Computed values

Within r²SCAN+rVV10, rhombohedral ordered WTe1.5S0.5 (R3m) is found to have a D_calc of 8.98 g/cc, an energy relative to the most stable decomposition products of 46 meV/atom and a cohesive energy per atom of 4.83 eV per atom.
SnGe2As3 (C2/m) was studied in optB86b-vdW, where its D_calc equals 5.35 g/cc.